Crystal; Symmetry; Theory; V/N [Å³/atom]
TmNi4Au; No. 216; r2SCAN meta-GGA; 13.5
KUGeO5; No. 15; r2SCAN+U; 15.9
TlMgRu2O8; No. 12; r2SCAN meta-GGA; 16.3
CsIn4Cl5; C2/m; r2SCAN+rVV10; 33.3
NiS2O6; R3; r2SCAN+U+rVV10; 12.5
AuAsOSe; No. 4; r2SCAN meta-GGA; 23.4
Na2TlBiCl6; No. 146; r2SCAN+rVV10; 28.2
PdN4H12I8; No. 11; r2SCAN+rVV10; 19.7
Li4NiMn3(PO4)4; No. 6; r2SCAN+U; 10.5
CuGa2Al; P21/m; r2SCAN meta-GGA; 15.7
Cs3RbMn2Br8; No. 164; r2SCAN+U+rVV10; 40.3
SrCuSi2; No. 62; r2SCAN meta-GGA; 19.6
Na3NpGe2Se6; No. 12; r2SCAN+rVV10; 24.0
Hf3Cu2; No. 139; r2SCAN meta-GGA; 17.8
KPbPu2Cl8; No. 10; r2SCAN+U; 32.7
Rb2BiCo3F12; No. 12; r2SCAN+U; 15.9